First-principles data

DFT-HSE06 predicts that a substitutional Cd impurity at the Zr site (Cd_Zr) in monoclinic zirconium oxide (No. 14) (charge -1, spin 1/2, about C1 symmetry, nucleus: O with 2 Zr at 1.99 to 2.06 Å and 1 Cd at 2.16 Å, 2.77 Å from the atom with the most spin) (remark: this charge is never the stable one) has a PAW-sphere p spin population of the atom of 0.033 electrons.
DFT-HSE06 gives the C-F pair (C_Al–F_O) in alpha-aluminium oxide (charge +3, spin 1/2, about C1 symmetry, nucleus: O with 3 Al at 1.88 to 2.00 Å, with the most spin) a PAW-sphere p spin population of the atom of 0.623 electrons.